In3AgGa4S8 (space group P4/m) | hybrid DFT (HSE06) (remark: doubtful: it includes the strain energy of another functional's geometry) | formation energy -0.6 eV/atom
In-Ag compound In7Ag (space group P-6m2) | DFT (r2SCAN) | formation energy 0.1 eV/atom
zirconium titanium palladium telluride Zr2TiPdTe8 (space group Pm) | rVV10 | formation energy -0.6 eV/atom
tin tungsten molybdenum sulfide SnWMoS6 (space group Cm), freestanding sheet, 1 layer | rev-vdW-DF2 (remark: doubtful: it includes the strain energy of another functional's geometry) | formation energy -0.5 eV/atom